Crystal & Symmetry & System & Functional & Result \\
\hline
Ti0.5Zr1.5InN & P63/mmc & random alloy & r2SCAN & avg. NN spacing (Ti–N) 2.14 angstrom; avg. NN spacing (Zr–N) 2.26 angstrom \\
GeSe$_{0.896}$S$_{0.104}$ & Pnma & random alloy & r²SCAN+rVV10 & avg. NN spacing (Ge–S) 2.44 angstrom; avg. NN spacing (Ge–Se) 2.56 angstrom \\
SrY$_{0.25}$In$_{1.75}$O$_{4}$ & Pnma & random alloy & r2SCAN & avg. NN spacing (In–O) 2.21 angstrom; avg. NN spacing (Y–O) 2.27 angstrom \\
Zr5Pt1.5Sb1.5 & P63/mcm & random alloy & r2SCAN & avg. NN spacing (Zr–Pt) 2.93 angstrom; avg. NN spacing (Zr–Sb) 2.99 angstrom; average Pt–Pt nearest-neighbor distance 3.15 angstrom; avg. NN spacing (Pt–Sb) 3.46 angstrom; average Sb–Sb nearest-neighbor distance 3.44 angstrom \\